DFT results

* Cu2SrSb2 (P-3m1, No. 164): r2SCAN energy of formation -0.37 eV per atom
* W7Ta (Im-3m, No. 229): PBEsol energy of formation -0.05 eV per atom
* Al3CuAg (P3m1, No. 156): SevenNet-l3i5 (machine-learned potential) energy of formation -0.07 eV per atom
* Hf4C3N (Pm-3m, No. 221): LDA (remark: doubtful: it includes the strain energy of another functional's geometry) energy of formation -1.47 eV per atom
* Mo2PbSrO8 (I-4, No. 82): PBEsol energy of formation -2.26 eV per atom
* HgAs2O6 (P-31m): revTPSS energy of formation -1.03 eV per atom
* β-silver iodide: PBEsol energy of formation -0.35 eV per atom [experiment: formation enthalpy -62 kJ/mol, or -0.321 eV/atom (hexagonal, 298 K)]
* dicalcium plumbide (Fm-3m, No. 225): WC energy of formation -0.56 eV per atom [experiment: Ca2Pb (Pnma): formation enthalpy -212 kJ/mol (298 K)]